Computed values

1. BaFe2(P2O7)F2 (Pmmn, orthorhombic): Boltzmann equation in r2SCAN+U (remark: without scattering by spins) ratio of the best direction's lattice thermal conductivity to the worst's at 300 K by the Boltzmann equation in r2SCAN+U 1.12, lattice thermal conductivity in its worst direction at 300 K by the Boltzmann equation in r2SCAN+U 1.83 W/(m K), mean lattice thermal conductivity in r2SCAN+U at 300 K 1.96 W/(m K)
2. Bi3GaO6 (Cmc21, orthorhombic): r2SCANh electronic permittivity 5.15, lowest optical vibration at Γ -88 cm⁻¹, highest vibration at Γ, with the longitudinal shift 708 cm⁻¹
3. CaGa (Cmcm): linear response in r2SCAN electron-phonon coupling λ 0.60
4. YMgCd (P-62m, hexagonal): DFT-r2SCAN density 4.99 g/cm³, energy above competing phases -17 meV/atom, cohesive energy 2.60 eV/atom, states at Fermi level 0.80 per eV per atom
5. Th3C2O (Immm, orthorhombic): DFT-r2SCAN density 11.07 g/cm³, energy above competing phases 10 meV/atom, cohesive energy 7.32 eV/atom, states at Fermi level 0.40 per eV per atom
6. Cd2SeS (R3m), (11-20) surface: r2SCAN+rVV10 surface energy 0.51 J/m²
7. Yb2(CN2)3 (R-3c, rhombohedral): DFT-r2SCAN largest atomic moment 0.86 μB, magnetisation 0.14 T, lead of parallel spins over the best other order 4 meV per magnetic atom
8. BiZn2O2(PO4) (Pnma): r2SCAN+rVV10 volume 12.1 Å³ per atom
9. Mn7F16 (C2/m, monoclinic): DFT-r2SCAN (remark: the magnetic order is undecided) largest atomic moment 4.17 μB, magnetisation 0.89 T, lead of parallel spins over the best other order -7 meV per magnetic atom
10. Bi2MgTe4 (R-3m, rhombohedral): strained cells' stresses (r2SCAN+rVV10) longitudinal modulus, as AMSET was given it 57 GPa
11. In2S (diindium sulfide) (R-3m, rhombohedral): HSEsol net magnetic moment 0.00 μB per atom
12. Li2CdSnS4 (Pmn21): HSE06+D3 formation energy -1.01 eV per atom
13. Fe2Zn (10-11) (P-3m1, trigonal): r2SCAN+rVV10 surface energy 2.33 J/m²
14. Ba3Yb2O5Te (P4/mmm, tetragonal): DFT-r2SCAN bulk modulus 73 GPa
15. olivine lithium manganese arsenate: r2SCAN+U net magnetic moment 0.00 μB per atom
16. Rh5InAl4 (P4/mmm): DFT-r2SCAN formation energy -1.03 eV per atom
17. LaSbTe (P4/nmm, tetragonal): DFT (LDA) bulk modulus 65 GPa
18. Ag2MgGeO4 (Pc, monoclinic): DD-r2SCANH with spin-orbit coupling excess of the least direct gap over the band gap by DD-r2SCANH 0.12 eV
19. Sc2GaTe (Cmcm, orthorhombic): DFT-r2SCAN free path beyond which half of the heat is carried at 300 K by the Boltzmann equation in r2SCAN 28.5 nm, share of the heat-carrying phonons' scattering that is by four-phonon collisions at 300 K by the Boltzmann equation in r2SCAN 10.4 %
20. CuAl2-type Ta2Ni (310), no spin: DFT-r2SCAN work function 4.16 eV
21. monoclinic hafnium molybdate (C2/c, monoclinic): r2SCAN, averaged at 300 K, over all directions mean hole mass 3.78 mₑ
22. Sc2Co3Al (R-3m): DFT-r2SCAN formation energy -0.37 eV per atom
23. ZrNb2C2 (Immm, orthorhombic): linear response in r2SCAN electron-phonon coupling λ 0.29
24. sarcopside iron(II) orthophosphate: PBEsol+DMFT at 600 K with no U on the anions, paramagnetic, at long wavelengths long-wave refractive index by DMFT 1.738 [experimental value: refractive index 1.73 (sarcopside, at 589 nm, greatest principal value, natural mineral)]